Simulation summary

- Ga1 In1 O4 Zn1 [R3m], Fe$_{\mathrm{Ga}}$, 1/7 substitution: AM05 (remark: doubtful) calculated largest E$_{g}$ near the Fermi energy 0.740 eV [expt.: undoped Ga1 In1 O4 Zn1 (R-3m): band gap = 3.5 eV (single crystal)]
- PtTa2S4Se2 [C2/m]: r2SCAN+D3(BJ) N(E) within ~0.2 eV of E$_{F}$ 0.154 states/eV per atom
- Ru2IrNiAl4 [R-3m], neutral Ir-on-Al antisite (8-fold site), 32-atom cell: mTASK N(E) within ~0.4 eV of E$_{F}$ 0.283 states/eV per atom
- Ir5 Mg1 Sc6 [Immm], (001)-oriented surface, 20.6 Å thin film: r2SCAN+SOC (remark: doubtful: it includes the strain energy of another functional's geometry) surface energy γ 1.88 J m-2
- As2 Ga5 N2 P1 [R3m], S$_{\mathrm{As}}$ (site 2 of 2), 1/8 substitution: mBEEF (remark: doubtful: it includes the strain energy of another functional's geometry) energy of substitution -0.62 eV
- Ge1 Si5 [P-6m2], neutral Si$_{\mathrm{Ge}}$, 48-atom simulation cell: hybrid DFT (HSE06) calculated largest E$_{g}$ near the Fermi energy 0.913 eV, calculated highest occupied to lowest unoccupied eigenvalue gap 0.913 eV
- Mo1 Pd4 [I4/m], neutral Mo$_{\mathrm{Pd}}$, 30-atom simulation cell: hybrid DFT (HSE06) N(E) within ~0.4 eV of E$_{F}$ 0.573 states/eV per atom
- Au1 V8 [I4/mmm]: HISS N(E) within ~0.2 eV of E$_{F}$ 0.662 states/eV per atom